{"compound": "cubic perovskite BaFeO3", "method": "HSE06 hybrid DFT", "N(E) within ~0.4 eV of EF [states/eV per atom]": 0.098, "spin polarisation of the electronic states near the Fermi level [%]": 93.12, "largest atomic spin magnetic moment [μ_B]": 3.726}